DFT results

Sc2BiSbTe6 [P1], Cd substituting for Sc (site 2 of 2), 1 in 6 | r2SCAN+D3(BJ) | substitution energy 3.28 eV